First-principles data

r2SCAN+rVV10 predicts that a top Al atom (originally bonded to 3 O and 3 F) on α-Al$_{2}$O$_{3}$(0001) slab with a fluorinated surface holding 15.3 F per nm² (1.37 nm² cell) has a Bader charge of the Al atom of 2.62 e and a length of the Al atom's shortest bond to the surface of 1.76 Å.

LAK gives Al on W's site in a stack of orthorhombic Hf0.5Zr0.5O2 between W(001) electrodes (in the electrode's outer plane at interface 1, at a site bonded to 2 Hf + 8 W, 7.5×10¹³ per cm²) (remark: one site in one model) a Bader charge of the Al atom of 0.49 e.

r2SCAN+rVV10 predicts that the added Al atom (originally bonded to 5 F) carrying 3 CH3 (the surface has 3 F fewer) on α-AlF$_{3}$(01$\bar{1}$2) plus one AlF$_{3}$ unit (1.92 nm² cell) (remark: a state may be metastable) has a Bader charge of the Al atom of 2.41 e, a total Bader charge of the ligands of -2.25 e, an outward displacement of the Al atom of 1.09 Å, a length of the Al atom's shortest bond to the surface of 1.77 Å and a number of the Al atom's remaining bonds to the surface of 1.

HSE gives Al on Pt's site in a stack of amorphous HfO2 between Pt(111) electrodes (in the electrode's outer plane at interface 1, at a site bonded to 1 O + 9 Pt, 9.9×10¹³ per cm²) (remark: one site in one model; run without spin) a Bader charge of the Al atom of 2.29 e.